Computed values

Formula & System & Functional & Remark & γ$_{surf}$ (mean of both faces, relative to the crystal and free H2O at 0 K) [J/m2] \\
\hline
a free-standing (100) film of 4 cation layers cut from polar orthorhombic (Pca21) Hf0.5Zr0.5O2 & polar axis c, Hf and Zr in alternate planes, with 2 H2O taken up on each face per 26 Å² cell & r2SCAN on r2SCAN+rVV10 geometries & the same calculation in r2SCAN+rVV10 missed its lab check & -0.1 \\